Computed values

CCSD(T)//ωB97X-D3(BJ) predicts that the removal of one chlorine atom from an isolated SiCl₂(NH₂) molecule to leave SiCl(NH₂) (remark: not checked against measurements) has a bond dissociation energy at 0 K of 2.64 eV.
HISS predicts that regular Zn-O bond near the a-Al₂O₃/a-InGa₃Zn₂O₈ interface (0.5 Å into the amorphous InGa3Zn2O8 from interface 2, total charge 0, reaction: Zn-O + H2 → Zn-H + H-O) (remark: one path at one site in one model; the H2 is bound to the site; the start is hardly a minimum; not checked against measurements) has a forward barrier of 0.03 eV and a reaction energy (final less initial state) of -0.25 eV.
r2SCAN with HSE06 band edges gives oxygen-site sulfur in monoclinic ZrO₂ [P2₁/c] (4e site, 3 Zr + 1 O neighbors, mean distance 2.21 Å) (remark: a further charge may be stable; a charge may not be stable) a lowest stable charge of -2 e.
PBEsol + Landauer transport predicts that the C54 TiSi2(001) / fcc Rh(111) junction (listed from the bottom up, matched at 1:3 surface cells, strained by up to 1.3%, close-packed rows parallel, with a the shortest axis and c the longest) (remark: the same calculation in r2SCAN missed its lab check on sharp joins of pure metals; an idealized interface) has a specific resistance of 1.34 fΩ m², a mean electron reflection probability (incident from the lower TiSi2) of 26.3 %, a mean electron reflection probability (incident from the upper Rh) of 81.5 % and a Landauer conductance per area of 0.4020 ×10¹⁵ S/m².
transition-state theory with Eckart tunneling on PBE0-D3(BJ)//ωB97X-D3(BJ) gives the gas-phase oxidative addition of SiH₂Cl₂ to PtCl₂(CO)₂ to form Pt(SiH₂Cl)Cl₃(CO)₂ (remark: the same calculation in ωB97M-V missed its lab check on rates; part of the path wasn't followed, so the barrier may be higher; may be far slower at low pressure) a log10 of the rate constant in cm³ molecule⁻¹ s⁻¹ (100 °C, high-pressure limit) of -40.6, a log10 of the rate constant in cm³ molecule⁻¹ s⁻¹ (200 °C, high-pressure limit) of -35.2, a log10 of the rate constant in cm³ molecule⁻¹ s⁻¹ (300 °C, high-pressure limit) of -31.7 and a log10 of the rate constant in cm³ molecule⁻¹ s⁻¹ (400 °C, high-pressure limit) of -29.2.
HSE06 gives hafnium-site silicon in ZrHfO₄ [P2₁] (atomically ordered alloy) (remark: a charge may not be stable; the host's gap may be too narrow) a transition level above valence band (0/-1) of 4.93 eV, a transition level below conduction band (0/-1) of 0.82 eV, a transition level above valence band (-1/-2) of 4.97 eV and a transition level below conduction band (-1/-2) of 0.78 eV.
r2SCAN predicts that near-interface oxygen vacancy in a-HfO₂/a-In₃GaZn₂O₈ (distance to interface 1 = 5.0 Å, in a-In₃GaZn₂O₈, neighbors 3 × Ga, 1 × Zn, EF − E_VBM(a-In₃GaZn₂O₈) = 0, μ from the O₂ molecule) (remark: one site in one model; not checked against measurements) has a formation energy (charge 0) of 3.96 eV.
harmonic transition-state theory on optB88-vdW//rev-vdW-DF2 predicts that the reaction Co(EtCp)2* → Co(cyclo[C(CHCH3)CHCHCHCH])(EtCp)* + H* on Co(0001) (remark: the same calculation in rev-vdW-DF2 missed its lab check on barriers) has a log10 of the forward rate constant in s⁻¹ (200 °C) of 6.2, a log10 of the forward rate constant in s⁻¹ (300 °C) of 7.4, a log10 of the forward rate constant in s⁻¹ (400 °C) of 8.3, a log10 of the backward rate constant in s⁻¹ (300 °C, per site at unit coverages) of 1.9 and a log10 of the reaction probability per collision from the gas (300 °C) of 0.0.
rev-vdW-DF2//r2SCAN+rVV10 predicts that the reaction O-H* + Mo(PhEt)2 → O-Mo(PhEt)(PhEt·H)* (Mo(PhEt)2 = bis(ethylbenzene)molybdenum) at a full inhibitor layer of bis(dimethylamino)dimethylsilane (bound by SiMe2(NMe2)2 + H* → SiC4H12N* + C2H7N; 1.8 per nm²), less one molecule per cell, on a-Al₂O₃ (7.2 OH/nm²) (in-plane cell area 1.11 nm²) (remark: not checked against measurements; an unconfirmed saddle; one patch of a glass that a learned potential made; the slab has a lower form) has a transition-state energy (relative to the separated reactants) of 0.48 eV and a shift of the transition-state energy by the inhibitor (inhibited less uninhibited surface, each at its best site) of 0.01 eV.
r2SCAN with semicore states gives a Zn atom (bonded to 4 O at 1.92 to 2.20 Å) in underdense amorphous InGaZnO₄ of density 5.24 g/cm³ (undefected host, quenched structure no. 8) (remark: such values missed their lab check; a learned potential made the glass) a quadrupole coupling C_Q of ⁶⁷Zn of 39.3 MHz.
r2SCAN on r2SCAN+rVV10 geometries gives an N atom (bonded to 3 C, and to Mo of the surface; one of 2 alike) of intact adsorbed 1,3-dimethylimidazol-2-ylidene on pristine molybdenum (110) substrate (adsorbed at a surface density of 0.89 × 10¹⁴ per cm²) a Bader charge of N (ground state) of -1.24 e, a Bader charge of N (with the core hole, counting its charge) of -1.21 e and an adsorbate's gain of Bader electrons with the core hole (which overstates the charge transfer) of 0.77.
RPBE//rev-vdW-DF2 predicts that CHC(O)O(a) → CO₂(a) + CH(a) on the rhodium (111) surface has an activation barrier from the adsorbed reactant of 0.46 eV.
transition-state theory on optB88-vdW//r2SCAN+rVV10 gives MoO2Cl2 adsorbed on a full inhibitor layer of ethanol (bound by EtOH → C2H5O* + ½ H2; 4.7 per nm²), less one molecule per cell, on clean (111) surface of copper (in-plane cell area 1.48 nm²) (remark: not checked against measurements; a better pose may have been missed; the inhibitors move aside, over an unknown barrier; with estimated vibrations) a Arrhenius activation energy of molecular desorption (400 °C) of 1.33 eV, a log10 of the rate constant of molecular desorption in s⁻¹ (250 °C) of 4.6, a log10 of the rate constant of molecular desorption in s⁻¹ (400 °C) of 7.5 and a log10 of the rate constant of molecular desorption in s⁻¹ (550 °C) of 9.3.
r2SCAN-D4//ωB97X-D3(BJ) predicts that the O-loss channel forming NbCl⁻ in DEA to gaseous NbOCl (remark: not checked against measurements; a ground state's spin is unsure) has a thermochemical threshold energy at 0 K of 6.38 eV.
r2SCAN+rVV10 predicts that a shorted capacitor of polar (Pca21) Hf0.5Zr0.5O2 (001) between Mo(110) electrodes (8 cation planes thick, ordered alloy, bcc Mo strained to fit the film, abrupt single-domain model, polarization counted from cubic fluorite, polarized from bottom to top, with one O vacancy between cation planes 4 and 5 from the bottom, on a site that is threefold in the bulk, one per 79 Å², neutral cell) (remark: not checked against measurements) has a distance from the emptied site to the nearest Zr (after relaxation) of 2.02 Å, a distance from the emptied site to the nearest O (after relaxation) of 2.44 Å and a distance from the emptied site to the nearest Hf (after relaxation) of 2.15 Å.
HSE06 on r2SCAN+rVV10 geometries gives hexagonal 2H-WS₂ (P63/mmc) with W sites 4.17% occupied by V (7.7×10²⁰ dopants/cm³) (periodically doped bulk layered solid, neutral dopants, cell held at the pristine r2SCAN+rVV10 size and shape, no spin-orbit interaction) (remark: not checked against measurements) an energy of the conduction valley at 0.25 of the way from K to H relative to the band edge (undoped host) of 0.122 eV and a change on doping in the energy of the conduction valley at 0.25 of the way from K to H relative to the band edge of -0.045 eV.